DFT results

Crystal & Symmetry & System & Functional & Remark & Result & observed \\
\hline
CuGaO$_2$ doped to 10^18 cm⁻³ with sodium, grown at 900 °C in 10^−2 bar of hydrogen with anion and copper shares of 1 and 0 respectively, and subsequently annealed at 400 °C & - & - & our DFT code (r2SCAN) & hydrogen from H2 or its compound with the anion, whichever gives it the lower chemical potential & log₁₀ of the free-hole density n$_h$ in cm⁻³ 19.69; log10 concentration at the solubility limit (at./cm³) 20.13; supersaturation in energy terms -0.503 eV & - \\
InGeTaO6 & P312 & - & hybrid DFT (HSE06) & - & calculated E$_{gap}$ 4.42 eV & - \\
W$_2$CO$_2$ & P-6m2, no. 187 & - & DFT (r2SCAN) & - & calculated density 12.03 g/cm³; signed distance to the hull of all other phases (positive above) 37 meV/atom; cohesive energy per atom 7.14 eV/atom; N(E$_F$) 0.06 per eV per atom & - \\
CsSn2Br4Cl & I4/mcm & - & hybrid DFT (HSE06) & - & calculated direct gap E$_g$^dir 3.61 eV & - \\
Pd$_2$SrAs$_2$ & P4/mmm, no. 123 & - & DFT (r2SCAN) & - & calculated density 7.40 g/cm³; signed distance to the hull of all other phases (positive above) 18 meV/atom; cohesive energy per atom 3.97 eV/atom; N(E$_F$) 0.26 per eV per atom & - \\
Rh$_3$Mg$_2$Ge & P-3m1, no. 164 & H at an interstitial site & DFT-PBEsol & - & binding energy (BE) of one additional H atom -0.12 eV; relaxation volume Ω$_{rel}$ of an interstitial hydrogen atom 4.1 Å3; difference in total cell magnetic moment (with minus without one interstitial H atom) 0.00 Bohr magnetons & - \\
NiMgSi & P4/nmm, no. 129 & - & DFT (r2SCAN) & - & formation enthalpy -0.39 eV/atom & - \\
Nb3S7 & P-6 & - & DFT-PBE & - & V/N 21.2 Å³/atom & - \\
rock-salt LaN & Fm-3m & - & DFT (r2SCAN) & - & formation enthalpy -1.52 eV/atom & formation enthalpy = -302 kJ/mol (rock salt) \\
ThAsS & P4/nmm, no. 129 & (0 0 1) surface plane & r2SCAN+rVV10 & - & work function Φ 3.45 eV & - \\
Cu Σ5(310) STGB with B segregation & - & - & our DFT code (PBE) & - & grain boundary energy (GBE) -0.072 J/m2; energy change on solute segregation -1.25 eV per solute; segregation energy ΔE$_{seg}$ for the least favourably bound solute atom -1.25 eV; grain boundary expansion 0.480 Å & - \\
Ni$_2$LiP$_2$ & I4/mmm, no. 139 & (1 0 0) surface plane, spin-restricted & DFT-PBE & - & work function Φ 4.58 eV & - \\
InIrLu & P-62m, no. 189 & (11-21) surface plane & PET-MAD & - & ΔE$_{ads}$ of undissociated CH$_4$ (relaxed and computed with an ML potential) -0.37 eV; co-adsorption energy of neighbouring CH$_4$ fragments from a machine-learning interatomic potential at its own optimised geometries -0.11 eV & - \\
HO–Si(O)–Si–CCH dimers at −0.5% strain & - & - & DFT-PBE & - & destabilization energy from strain and crowding 0.83 eV per dimer; ionisation energy 4.55 eV & - \\
In$_2$O$_3$ & P-3m1, no. 164 & - & r2SCAN+rVV10 & - & calculated density 7.56 g/cm³; cohesive energy per atom 4.52 eV/atom & In2O3 (Ia-3): cohesive energy = 4.49 eV per atom; In2O3 (cubic, Ia-3): density = 7.18 g/cm³ (298 K) \\
LaPd5 & P6/mmm & interstitial H & DFT (r2SCAN) & - & binding energy (BE) of one additional H atom 0.21 eV; relaxation volume Ω$_{rel}$ of an interstitial hydrogen atom -3.2 Å3; difference in total cell magnetic moment (with minus without one interstitial H atom) 0.00 Bohr magnetons & - \\
orthorhombic perovskite ScYO$_3$ & - & - & DFT (r2SCAN) & - & calculated density 4.93 g/cm³; signed distance to the hull of all other phases (positive above) 15 meV/atom; cohesive energy per atom 7.19 eV/atom & density = 4.931 g/cm³ (perovskite, from unit-cell volume) \\
Sc$_2$ThBaSi$_2$ & P4/nmm, no. 129 & (0 0 1) surface plane & DFT (r2SCAN) & - & surface energy σ 0.16 J/m2 & - \\
AgCu$_4$Yb & F-43m, no. 216 & - & DFT (r2SCAN) & - & V/N 14.7 Å³/atom & - \\
Si: silicon with 2 As added and 3 Si removed, structure 12650c & - & - & our DFT code (PBEsol) & - & ΔE vs. initial structure -0.88 eV & - \\
Sr–O pair in Al$_6$Ga$_{30}$N$_{36}$ & - & - & VASP (PBE+U) & - & trap energy E$_T$ − E$_V$ 0.6259 eV; common logarithm of the hole capture coefficient C$_h$ -6.59 cm³/s; T$_{peak}$ (DLTS) 290 K; luminescence photon energy 2.47 eV & - \\
Os$_3$Mg$_8$SiH$_{18}$ & Cmmm, no. 65 & - & DFT (r2SCAN) & - & calculated density 4.74 g/cm³; signed distance to the hull of all other phases (positive above) 5 meV/atom; cohesive energy per atom 3.20 eV/atom & - \\
Nb$_3$SCl$_7$ & P3m1, no. 156 & - & r2SCAN+rVV10 & - & formation enthalpy -1.66 eV/atom & - \\
Ga$_4$Mo$_2$Zr$_3$ & P6$_3$/mcm, no. 193 & (10-11) surface plane & DFT (r2SCAN) & - & surface energy σ 2.02 J/m2 & - \\